- simmonsite Na2LiAlF6: PET-MAD corrected by r2SCAN, by classical dynamics (remark: an upper limit) log10 of the Na tracer diffusion coefficient (or its upper bound) at 600 K with 2% Na vacancies, from MD with a DFT-corrected potential -7.89 cm²/s, log₁₀ σ_Na (ionic, 600 K, 2% of Na sites vacant, value or upper limit) -3.15 log₁₀ of S/cm
- monoclinic NaAlF4 (sodium aluminum tetrafluoride) [C2], element: Na, temperature: 600, vacancies: 2: PET-MAD corrected by r2SCAN, by classical dynamics log10 of the Na tracer diffusion coefficient (or its upper bound) at 600 K with 2% Na vacancies, from MD with a DFT-corrected potential -5.58 cm²/s, log₁₀ σ_Na (ionic, 600 K, 2% of Na sites vacant, value or upper limit) -0.58 log₁₀ of S/cm, Arrhenius barrier E_act for Na diffusion at a vacancy fraction of 2% on Na sites, by MD with a DFT-corrected force field 0.05 eV
- triclinic Na7Dy3Cl16 [P-1], element: Na, temperature: 600, vacancies: 2: PET-OMat corrected by r2SCAN+rVV10, by classical dynamics log10 of the Na tracer diffusion coefficient (or its upper bound) at 600 K with 2% Na vacancies, from MD with a DFT-corrected potential -5.53 cm²/s, log₁₀ σ_Na (ionic, 600 K, 2% of Na sites vacant, value or upper limit) -0.82 log₁₀ of S/cm, Arrhenius barrier E_act for Na diffusion at a vacancy fraction of 2% on Na sites, by MD with a DFT-corrected force field 0.40 eV
- tetragonal K2NaMgH5 [P4/nmm], element: Na, temperature: 600, vacancies: 2: PET-MAD corrected by r2SCAN, by classical dynamics (remark: an upper limit) log10 of the Na tracer diffusion coefficient (or its upper bound) at 600 K with 2% Na vacancies, from MD with a DFT-corrected potential -5.52 cm²/s, log₁₀ σ_Na (ionic, 600 K, 2% of Na sites vacant, value or upper limit) -1.25 log₁₀ of S/cm
- trigonal Na3YBr6 (sodium yttrium bromide) [P-31c], element: Na, temperature: 600, vacancies: 2: PET-MAD corrected by r2SCAN+rVV10, by classical dynamics log10 of the Na tracer diffusion coefficient (or its upper bound) at 600 K with 2% Na vacancies, from MD with a DFT-corrected potential -5.93 cm²/s, log₁₀ σ_Na (ionic, 600 K, 2% of Na sites vacant, value or upper limit) -1.08 log₁₀ of S/cm